Crystal  Case  Method  ²⁷Al quadrupolar coupling constant [MHz]  Local spin population from Voronoi analysis [electrons]
w-aluminium nitride  point defect Tc_Al, charge +2, spin 1, about C3v symmetry, nucleus: Al with 4 N at 1.86 to 1.97 Å, 3.07 Å from the atom with the most spin, mean of 3 alike  DD-PBE0 on HSE06 geometries  10.7  0.010